{"compound": "LuScB2O6", "space_group": "R-3", "method": "r²SCAN", "shear modulus [GPa]": 77, "Young's modulus [GPa]": 201}
{"compound": "MnMg2F6", "space_group": "P-31m", "system": "start: HSE06", "method": "DFT (HSE06)", "band gap of the HSE06 run from which G0W0 starts [eV]": 6.14}
{"compound": "AlZr3O", "space_group": "Cmcm", "method": "r²SCAN", "density [g/cm³]": 6.10, "energy above competing phases [meV/atom]": 3, "cohesive energy [eV/atom]": 6.11, "states at Fermi level [per eV per atom]": 0.48}
{"compound": "BaSrBiSbO6", "space_group": "R3", "method": "HSE", "formation energy [eV per atom]": -2.03}